Simulation summary

At the DFT (r2SCAN) level, ZrAg in P4/nmm (on the lattice of TiAg) (remark: doubtful) shows a phonon-limited resistivity along the c axis at 300 K of 19.32 μΩ-cm and a λ_ep of 0.306.
According to DFT (r2SCAN), Be in P63/mmc (+1.2% uniaxial strain along [0001]) has a phonon-limited resistivity along the c axis at 300 K of 4.276 μΩ-cm and an electron mean free path at 300 K of 68.24 nm. Experimentally, unstrained Be (P63/mmc) has a resistivity of 3.57 μΩ cm (along c, 298 K).